Simulation summary

ωB97X-D3(BJ) run on an intermediate of the gas-phase protolysis PtHF5 + H2 → PtH2F4 + HF, triplet, whose only reacting bonds are the old Pt-F and the new H-F finished: Pt-F bond length (bond that breaks during the reaction) = 2.39 Å, MBO(Pt–F) for the bond broken during the reaction = 0.12, internuclear distance R(H-H) of the bond that undergoes scission = 6.20 Å, Mayer bond index of the scissile H–H bond = 0.00, distance between the Pt and H atoms that become bonded in the reaction = 5.68 Å, Mayer bond order of the Pt–H bond formed in the reaction = 0.00
ωB97X-D3(BJ) run on reactant-side complex (gas-phase protolysis, PtF6 + PH3 → Pt(PH2)F5 + HF), on the triplet surface finished: Pt-F bond length (bond that breaks during the reaction) = 2.01 Å, MBO(Pt–F) for the bond broken during the reaction = 0.43, H-P bond length (bond that breaks during the reaction) = 1.40 Å, MBO(H–P) for the bond broken during the reaction = 0.95, distance between the Pt and P atoms that become bonded in the reaction = 3.27 Å, Mayer bond order of the Pt–P bond formed in the reaction = 0.00
ωB97X-D3(BJ) run on intermediate in the homogeneous gas-phase conversion of PtF6 and HBr into PtBrF5 and HF via protolysis, triplet, whose only reacting bonds are the old Pt-F and the new H-F finished: Pt-F bond length (bond that breaks during the reaction) = 2.13 Å, MBO(Pt–F) for the bond broken during the reaction = 0.32, H-Br bond length (bond that breaks during the reaction) = 4.98 Å, MBO(H–Br) for the bond broken during the reaction = 0.00, distance between the Pt and Br atoms that become bonded in the reaction = 3.26 Å, Mayer bond order of the Pt–Br bond formed in the reaction = 0.02
ωB97X-D3(BJ) run on reactant-side complex (gas-phase protolysis, PtF6 + CH3CH2OH → Pt(CH3CH2O)F5 + HF), on the triplet surface finished: Pt-F bond length (bond that breaks during the reaction) = 2.02 Å, MBO(Pt–F) for the bond broken during the reaction = 0.44, H-O bond length (bond that breaks during the reaction) = 1.18 Å, MBO(H–O) for the bond broken during the reaction = 0.56, distance between the Pt and O atoms that become bonded in the reaction = 3.70 Å, Mayer bond order of the Pt–O bond formed in the reaction = 0.00